{"formula": "clean (110) surface of tungsten", "case": "reaction [S]* + TaCl5 → Cl* + [S]TaCl4* at a full inhibitor layer of butanethiol (bound by BuSH → C4H9* + S* + ½ H2; 2.7 per nm²), surface cell area 1.48 nm²", "xc": "r2SCAN+rVV10", "remark": "an unconfirmed saddle", "transition-state Bader charge of the reacting W atom [e]": 0.31, "transition-state Bader charge of the reacting S atom [e]": -1.03, "transition-state Bader charge of the reacting Ta atom [e]": 2.37, "transition-state Bader charge of the reacting Cl atom [e]": -0.62}